First-principles data

HSE06 run on In2Co(010) surface (space group No. 70), 4.7 Å thin film (remark: doubtful) finished: work function φ = 4.11 eV
vdW-DF3-opt1 run on YPt2Ge (space group P63/mmc), (11-20) surface, 10.8 Å film finished: work function φ = 4.23 eV
PBEsol run on NbMnO4(100) surface (space group No. 119), 7.8 Å thin film finished: work function φ = 5.41 eV
SOGGA run on Ni3Pd(10-10) surface (space group No. 166), 4.4 Å thin film finished: work function φ = 4.90 eV
HISS run on GaZnAu4Sc2(11-20) surface (space group No. 166), 6.9 Å thin film finished: work function φ = 4.21 eV
TM run on Fe4NbHf5(110) surface (space group No. 123), 8.8 Å thin film finished: work function φ = 4.32 eV
PBEsol run on V3PtN (space group C2/m), (100) surface, 8.8 Å film finished: work function φ = 4.88 eV
r2SCAN+D3(BJ) run on LaOsGe3 (space group I4mm), (100) surface, 8.8 Å film finished: work function φ = 4.25 eV
r2SCAN run on NiCoFeMn(100) surface (space group No. 119), 3.5 Å thin film finished: work function φ = 4.43 eV
PBEsol run on AgSr8(101) surface (space group No. 139), 8.4 Å thin film finished: work function φ = 2.53 eV
r2SCAN run on Sn4Zn2Sr3, (110)-cut slab, thickness t ≈ 9 Å (ordered-cell indices) finished: work function φ = 3.24 eV
r2SCAN run on ZnCo3(11-20) surface (space group No. 187), 3.8 Å thin film finished: work function φ = 4.34 eV
r2SCAN run on ZnTa8, (110)-cut slab, thickness of about 14 Å, with substitution of the outermost Ta by Zr finished: work function φ = 4.44 eV
v2-sregTM run on YSc2N (space group R-3m), (11-20) surface, 9.7 Å film finished: work function φ = 3.22 eV
r2SCAN run on Cu2Ni3Co(100) surface (space group No. 31), 3.7 Å thin film finished: work function φ = 4.35 eV
HSE06 run on Ni2PtMo(100) surface (space group No. 139), 9.3 Å thin film finished: work function φ = 4.85 eV
HSE06 run on Pd4Te(110) surface (space group No. 114), 7.6 Å thin film finished: work function φ = 4.60 eV
r2SCAN+SOC run on Rh3BSn (space group P4/mbm), (100) surface, 11.4 Å film finished: work function φ = 4.26 eV
HISS+SOC run on InZnHf2, (110)-cut slab, thickness of about 8 Å, with substitution of the outermost In by Mg finished: work function φ = 4.01 eV
LDA run on ScLa2(10-10) surface (space group No. 155), 7.1 Å thin film finished: work function φ = 2.96 eV
r2SCAN run on SrMg2PtGa (space group I4mm), (100) surface, 4.4 Å film finished: work function φ = 2.77 eV
HSE12 run on Sc6RuGa2 (space group P-62m), (10-10) surface, 6.6 Å film finished: work function φ = 3.43 eV
MS-B86bl run on AlPdMg4, (100)-cut slab, thickness of about 10 Å, with substitution of the outermost Mg by Cd finished: work function φ = 4.02 eV
PBEsol run on Ir2BaB2(101) surface (space group No. 139), 3.7 Å thin film finished: work function φ = 4.41 eV